- MgPd2In in P4/mmm: HSE12s (remark: doubtful: it includes the strain energy of another functional's geometry) formation energy referenced to the Pm-3m phases of Pd3In and Mg3In -416.2 meV per atom